DFT results

Task: estimate the PBEsol result for Y on Ta's site at the 1/2⟨111⟩ screw dislocation in Ta (Im-3m) (Burgers vector 1/2⟨111⟩, line along ⟨111⟩, one defect per 8.5 Å of line).
Answer: Y nearest-neighbour distance at the dislocation core 2.88 Å, q_Löwdin(Y) at the dislocation core -0.35 e, distance r from the core center, most stable site 1.4 Å and excess Voronoi volume of its most stable site in the clean dislocation core 2.5 %